Computed values

PBE+U predicts that BiFe7O12 (space group Cm) has a unit-cell parameter a of 10.66 Å, a lattice parameter b of 7.626 Å, a cell parameter along the c axis of 7.544 Å and a conventional unit cell angle β of 134.5 deg. PBE+U gives SrMn4InO7 (space group Cmc21) a unit-cell parameter a of 6.241 Å, a lattice parameter b of 11.35 Å and a cell parameter along the c axis of 10.67 Å. DFT-r2SCAN gives ordered YScAl0.5In0.5N3 (space group P2/m) ((001) biaxial strain, ε = -4.5%) a unit-cell parameter a of 5.421 Å, a lattice parameter b of 3.148 Å, a cell parameter along the c axis of 8.085 Å, a calculated density of 5.941 g/cm³, a nearest-neighbor distance averaged over all atoms of 2.222 Å and a minimum distance from N to its nearest neighbors of 2.148 Å. DFT-PBEsol predicts that Sr2FeCoO6 (space group P4/mmm) has a unit-cell parameter a of 3.775 Å, a cell parameter along the c axis of 7.605 Å, a calculated density of 5.916 g/cm³ and a nearest-neighbor distance averaged over all atoms of 2.039 Å. DFT-PBEsol predicts that CdZnTe2 (space group P3m1) (-0.8% biaxial strain in the (0001) plane) has a unit-cell parameter a of 4.374 Å, a cell parameter along the c axis of 14.69 Å, a calculated density of 5.908 g/cm³, a nearest-neighbor distance averaged over all atoms of 2.680 Å, a minimum distance from Zn to its nearest neighbors of 2.624 Å and a longest center-to-vertex distance in the Zn coordination polyhedron of 2.660 Å. PBE+U gives Ni5MoO8 (space group C2/m) a unit-cell parameter a of 19.48 Å, a lattice parameter b of 6.057 Å, a cell parameter along the c axis of 5.194 Å and a conventional unit cell angle β of 99.60 deg. DFT-PBEsol predicts that brookite (titania) ((010) biaxial strain, ε = -0.8%) has a unit-cell parameter a of 5.085 Å, a lattice parameter b of 9.257 Å, a cell parameter along the c axis of 5.400 Å, a calculated density of 4.174 g/cm³, a nearest-neighbor distance averaged over all atoms of 1.876 Å and a minimum distance from O to its nearest neighbors of 1.857 Å. When TiO2 (oP24, Pbca) is measured, a = 9.19 Å (on the paper's own axes). When unstrained TiO2 (brookite, Pbca) is measured, the density is 4.14 g/cm³ (specific gravity of mineral). DFT-PBEsol gives nickel monosulfide (NiS) (space group P4/nmm) (under 2 GPa) a unit-cell parameter a of 3.655 Å, a cell parameter along the c axis of 4.479 Å, a calculated density of 5.038 g/cm³, a nearest-neighbor distance averaged over all atoms of 2.186 Å and a ⟨d⟩ from the Ni site to its 8 NNs of 2.385 Å. Experimentally, NiS (phase not stated) at ambient pressure has a density of 5500 kg/m³.